First-principles data

Task: estimate the HSE06 result for Ba₂SbSnP (#11).
Answer: volume 37.8 Å³ per atom

Q: What does PBEsol give for FePt₂Mn (#65)?
A: The volume is 13.6 Å³ per atom.

Task: estimate the PBEsol result for MgSnZn₂O₄ (#8).
Answer: volume 12.9 Å³ per atom

Task: estimate the MEAM (force field) result for Mn₃Fe₂Co (#35).
Answer: volume 11.8 Å³ per atom

Task: estimate the SevenNet-0 (machine-learned potential) result for WAs4 (C2/c) (remark: doubtful: it relaxed to a cell whose proportions differ from the given one's by over 8%).
Answer: volume 20.0 Å³ per atom

Q: What does HSE06 give for ZrNbIr₁₀ (#12)?
A: The volume is 14.7 Å³ per atom.

Task: estimate the MS0 result for Cs₃TaPo₄ (#217).
Answer: volume 52.2 Å³ per atom

Task: estimate the r2SCAN result for InAl₂Ga₂Sb₅ (#44).
Answer: volume 30.3 Å³ per atom

Q: What does PBEsol give for CaTi₂N₃ (#71)?
A: The volume is 11.6 Å³ per atom.

Q: What does PET-MAD-S 1.6+D3(BJ) (machine-learned potential) give for In6GaAs2PSb4 (Cm)?
A: The volume is 30.1 Å³ per atom.

Task: estimate the PBEsol result for Bi4S3Se3 (Pmc21).
Answer: volume 25.7 Å³ per atom

Q: What does r2SCAN give for FeRhCu₂ (#119)?
A: The volume is 12.4 Å³ per atom.